With PBEsol ΔSCF on r2SCAN+rVV10 geometries, we obtain for an O atom (bonded to Ru, and to Hf of the surface) of intact adsorbed RuO4 on hydroxylated monoclinic HfO2(-111), with 2.3 terminal OH, 2.3 bridging OH and 2.3 H2O per nm² (coverage 0.76 per nm²) (remark: its lab check passed, but had no case like this; a bond of the surface opens; less sure, as electrons probably drifted into a level that the hole pulls down) an O 1s core-level binding energy (CLBE, from the surface's pre-adsorption vacuum level, aligned to one measured peak) of 535.32 eV and an O 1s chemical shift referenced to the substrate's own O 1s line of 0.44 eV. Calculations on one Cl atom interacting with a free-standing 1H-WS2 monolayer containing one V_S on its top face (at the TS for diffusion through the layer) with r2SCAN+rVV10 (remark: bonds of the sheet break open) yield a perpendicular height above the median plane of the sheet of -1.49 Å, an AIM atomic charge q(Cl) of -0.51 e, a Cl magnetic moment integrated in the PAW sphere of 0.02 Bohr magnetons, a nearest-neighbour Cl(guest)–W(sheet) separation of 2.33 Å, a maximum atomic displacement in the sheet of 1.71 Å and a deformation energy E_def of the sheet of 6.95 eV. With RPBE, we obtain for Mo on the Ni site at the (101) twin boundary in MnP-type NiSi (one solute per 1.01 nm² of boundary area) (remark: not checked against measurements; the fracture surfaces are metastable) a Rice-Wang ΔW_sep per solute, most favorable free-surface site on either side of the fracture (< 0 embrittling) of -1.14 eV. With rev-vdW-DF2, we obtain for an ordered monolayer of the thiol C12H23F3S (R-SH → RS* + ½ H2, R = 12,12,12-trifluorododecyl) on bare RuAl(110) (3.99 molecules per nm², 1 per cell) (remark: this kind of calculation missed its lab check; r2SCAN+rVV10's magnetism here may be an artefact; such tilts were far too large) a chain tilt with respect to the substrate normal of 43 °. Calculations on a surface Ti atom (bonded to 3 N, and to O of the adsorbate; 0.7 Å above the adsorbate-free surface's top heavy atom) beside intact adsorbed OH on TiN(111) with a complete NH monolayer at the would-be N positions (at a coverage of 1.08/nm²) with r2SCAN ΔSCF on r2SCAN+rVV10 geometries (remark: its lab check passed, but had no case like this; an idealized termination; a bond of the surface opens) yield a Ti 2p3/2 chemical shift referenced to the substrate's own Ti 2p3/2 line of 1.08 eV, a Ti 2p3/2 BE shift from the substrate line (initial-state part only) of 0.64 eV and a Ti 2p3/2 XPS shift due to final-state effects, measured from the substrate's own peak of 0.44 eV. Calculations on the band of the O-H stretch of weakly hydrogen-bonded OH bonded to Si (the higher in wavenumber of 2 such; 2 modes per cell) at the reacting site before the step O-H* + HfCp(NMe2)3 → O-Hf(NMe2)3* + CpH on α-cristobalite SiO2(101) surface with 4.9 single silanol groups per nm² (cell area 1.6 nm²) with PBEsol (remark: such values missed their lab check in r2SCAN+rVV10) yield an intensity-weighted mean harmonic frequency of 3588 cm^-1. With rev-vdW-DF2, we obtain for the reaction Co(iPr-dad)2* → Co(CH3CH(CH3)NCHCNCH(CH3)CH3)(iPr-dad)* + H* on Si-terminated CoSi2(111) precovered with 4.0 I per nm² (1.49 nm² cell, iPr-dad: 1,4-diisopropyl-1,4-diazabutadiene) (remark: this method missed its lab check on clean surfaces' barriers) an Ea from the adsorbed reactant of 1.06 eV, an ETS − E(gas-phase reactant) of -0.25 eV and a coverage-induced shift of the transition-state energy from its clean-surface value, both relative to the gas phase of 0.46 eV. Calculations on the gas-phase pre-insertion complex of Al(CH3)2Cl and GeH2 leading to Al(GeH2CH3)(CH3)Cl (multiplicity = 1) with ωB97X-D3(BJ) yield an entropy relative to the separated reactants at 298 K and 1 bar of -160.8 J/(mol K), a Cl–Ge distance for the extra bond between the two reactants of 2.38 Å, an order of the additional chlorine-germanium bond between the two reacting species from Mayer analysis of 0.59 and a total Hirshfeld charge of the reactant 1 fragment of -0.05 e. With LAK ΔSCF on r2SCAN geometries, we obtain for a Zn atom (neighbours O at 1.93, 1.95 and 1.98 Å; H at 1.67 Å; nearest metal Zn at 2.55 Å; 1.67 Å from the defect) at an O vacancy holding one H (charge +1; as H on metal; the missing O was bonded to 5 Zn; nearest metals Zn at 2.1 Å, Zn at 2.1 Å, Zn at 2.4 Å, Zn at 2.4 Å and Zn at 2.8 Å) in amorphous Ga-Zn-O with Ga:Zn = 1:5 (remark: not checked against measurements; a learned potential made the glass; without the cell's charged background, about 0.2 eV higher per unit of positive charge) a zinc 2p core-level binding energy minus its mean value in the film without defects of 0.45 eV. Calculations on one H atom on free-standing graphene with a Stone-Wales defect with RPBE-D3(0) on r2SCAN+rVV10 geometries (remark: r2SCAN+rVV10 missed the one such barrier measured; bonds of the sheet break open; partly strain, at r2SCAN+rVV10's lattice constant) yield an E(TS) − E(sheet) − E(free atom) for passage through the sheet of 1.25 eV, an energy of the penetration transition state referenced to ½ H2 of 3.53 eV and an ETS for crossing the sheet vs an adatom on the pristine sheet of 2.08 eV. With LAK ΔSCF on r2SCAN geometries, we obtain for a Ga atom (with a share of the trapped electrons; neighbours O at 1.89, 1.91 and 2.01 Å; nearest metal Ga at 2.60 Å; 1.58 Å from the defect) at an O vacancy with one H 2.1 Å away (charge -1; as H on metal; the missing O was bonded to 1 In and 2 Ga; the metals nearest to the vacant site are Ga at 1.6 Å, Ga at 1.6 Å, In at 2.3 Å, Ga at 3.5 Å and Ga at 3.8 Å) in amorphous indium gallium zinc oxide with an atomic ratio of In:Ga:Zn = 2:3:1 (remark: not checked against measurements; a learned potential made the glass; metals trap two of the electrons, and in HSE06 such forms are almost never as stable as charge +1; without the cell's charged background, about 0.2 eV higher per unit of positive charge) a gallium 2p core-level binding energy minus its mean value in the film without defects of 0.02 eV. Calculations on an isolated 0.69 nm thick (100) slab of niobium monoarsenide (space group #109) (4 atomic layers thick, top surface covered by an ordered fluorine overlayer at 2.4 atoms nm⁻², T = 300 K, current ∥ [001]) with r²SCAN (remark: not checked against measurements; a slightly lower magnetic state may exist) yield a Sharvin conductance per unit width of 1.64 G₀/nm, a ballistic conductance per unit area of 0.183 ×10¹⁵ S/m², a ballistic conductance per unit area normalised by its bulk value of 8.81 and a (σ/τ)/(σ/τ)_bulk at equal constant τ of 6.72. Calculations on an unsupported 6-cation-layer (001) slab cleaved from ferroelectric o-Hf0.5Zr0.5O2 (Pca21) (HF coverage of 1 per 26 Å² on each side, polar axis along [001], Hf and Zr on alternating planes, faces identified by the as-cut polarization) with HSE06 on r2SCAN+rVV10 geometries (remark: not checked against measurements; the film left that phase as it relaxed, and what it became depends on the search; sensitive to the arrangement of H) yield a vacuum level step across the film (positive-polarization side minus negative-polarization side) of -0.38 eV. With optB88-vdW//rev-vdW-DF2, we obtain for the elementary step SiH2Cl2* → SiH2Cl* + Cl* on the Si termination of NbSi2(10-12) at 16.3 nm⁻² F precoverage (surface cell area 1.53 nm²) (remark: the same calculation in rev-vdW-DF2 missed its lab check on clean surfaces' barriers; the layer has a lower arrangement that the search missed; the barrier may be far too high, as the path may not begin at the reactant's lowest pose; the surface itself rearranges; counts from the reactant's rearranged layer; the top may be too high, as its layer is in a higher form than the reactant's; may include a further rebuilding of the surface) an ETS − E(gas-phase reactant) of 4.88 eV. Calculations on In diffusing interstitially in zinc-blende aluminium arsenide (path: the lowest for long-range travel, charge +1) with HSE06 (remark: a rival form or path lies close; not checked against measurements) yield a migration volume (positive if pressure raises the barrier) of -1.7 Å3, a lowest slope of migration energy vs. tensile biaxial strain in the (001) plane among hop orientations of -4 meV/%, a rate of change of the diffusion barrier with equibiaxial tensile strain in the (001) plane, highest value over orientations of 33 meV/%, a min. dE_m/dε over orientations (uniaxial stress ∥ [110], tensile ε > 0) of -29 meV/% and a largest (most positive) strain coefficient of the migration energy among orientations, under uniaxial tension along [110] of 45 meV/%. Calculations on the ligand transfer F* + BBr3 → Br* + BFBr2, which hands Br to a top Sc atom (originally bonded to 5 F) on fivefold site on the (100) surface of ScF3 (1.62 nm² surface cell) with HSE06-D3(BJ)//r2SCAN+rVV10 (remark: r2SCAN+rVV10 missed its lab check on barriers; a higher saddle may lie on the way; a lower path may exist; a more strongly bound state lies off this path; the saddle covers only a later part of the step) yield a maximum energy climb along the path through desorption, from any state to a later one of 1.42 eV.